Simulation summary

Q: What does r2SCAN molecular dynamics give for the Si recoil in Si<sub>3</sub>N<sub>4</sub> (β-Si<sub>3</sub>N<sub>4</sub> lattice, 182 atoms, T = 0 K, primary knock-on atom with 4 bonds to N, launched along [-0.9 -0.1 1 -0.09] at 56° to the vector to a bonded neighbour, aimed to miss the N atom 3.0 Å ahead by 1.3 Å)?
A: The peak displacement of the struck atom (11.9 eV recoil) is 1.18 Å, the peak displacement of the struck atom (14.3 eV recoil) is 1.41 Å, the peak displacement of the struck atom (17.2 eV recoil) is 1.69 Å, the peak displacement of the struck atom (20.6 eV recoil) is 2.02 Å, the peak displacement of the struck atom (24.8 eV recoil) is 2.45 Å and the peak displacement of the struck atom (29.7 eV recoil) is 2.80 Å.

Q: What does r2SCAN molecular dynamics give for the Si recoil in Si (space group Fd-3m) (primary knock-on atom with 4 bonds to Si, directed along [-1 -0.32 -0.49], 54° from head-on with a bonded neighbor, aimed 0.6 Å wide of the Si atom 4.5 Å ahead, 144-atom system at 0 K)?
A: The peak displacement of the struck atom (17.2 eV recoil) is 4.97 Å.